Calculated properties

When MoWPt$_{2}$Pd$_{2}$ [Pmm2, orthorhombic] (1 + 1 superlattice) is calculated with r2SCAN, the mean distance from W to its 12 nearest neighbours is 2.765 Å.
When MoWPt$_{4}$Pd$_{4}$ [P2/m, monoclinic] (1 + 1 superlattice) is calculated with r2SCAN, the mean distance from W to its 12 nearest neighbours is 2.756 Å and the mean distance from Mo to its 12 nearest neighbours is 2.763 Å.